First-principles data

## GaInO4Zn, O PKA, layered, ordered Ga/Zn sites, lattice constants b < a < c, 1 Ga + 3 In neighbours, 182 atoms, T = 0 K, PKA direction [1 -0.25 -0.31], 65° from the nearest bond direction, impact parameter 0.7 Å on the O atom 4.5 Å along the path, single run with E_PKA = 13.1 eV
r²SCAN results
remark: not checked against measurements; may be off, as a trajectory didn't conserve energy well; may depend on the k-points and the cell's size
maximum potential energy along the trajectory relative to the perfect crystal: 10.18 eV